First-principles data

* single Cd atom on suspended single-layer 1T-PtS2 with one V_S in the top face, TS for passing through the sheet: r2SCAN+rVV10 z coordinate relative to the sheet's mid-plane 1.18 Å, Cd Bader charge 0.68 e, Hirshfeld atomic spin moment, Cd 0.00 μB, total spin moment M_tot 0.0 μB, r_min(Cd–Pt) 2.57 Å, deformation energy of the sheet 3.72 eV
* single Nb atom on suspended single-layer InSe with one V_Se in the top face, at its most stable site: r2SCAN+rVV10 z coordinate relative to the sheet's mid-plane 0.14 Å, Nb Bader charge 0.78 e, Hirshfeld atomic spin moment, Nb 0.82 μB, total spin moment M_tot 1 μB, r_min(Nb–Se) 2.64 Å, r_min(Nb–In) 2.78 Å
* 1H-WSe2 monolayer, free-standing, with two side-by-side Se vacancies in the upper Se plane and one Nb atom, adsorption site on approach from below: r2SCAN+rVV10 (remark: this method missed its lab check) z coordinate relative to the sheet's mid-plane -2.61 Å
* one Pb atom on free-standing monolayer 1H-TaS2 with O in place of one S of the upper face, at the transition state for passing through: rev-vdW-DF2 z coordinate relative to the sheet's mid-plane 0.88 Å, Pb Bader charge 0.46 e, Hirshfeld atomic spin moment, Pb 0.00 μB, total spin moment M_tot 0.0 μB, r_min(Pb–S) 2.58 Å, r_min(Pb–Ta) 2.94 Å
* single Sr atom on suspended single-layer GaS with one V_S in the top face, adatom arriving from the upper side, at its relaxed position: r2SCAN+rVV10 (remark: this method missed its lab check) z coordinate relative to the sheet's mid-plane 3.74 Å
* one Sr atom on free-standing monolayer 1H-WS2 with O in place of one S of the upper face, where it lands from above: r2SCAN+rVV10 (remark: this method missed its lab check) z coordinate relative to the sheet's mid-plane 3.30 Å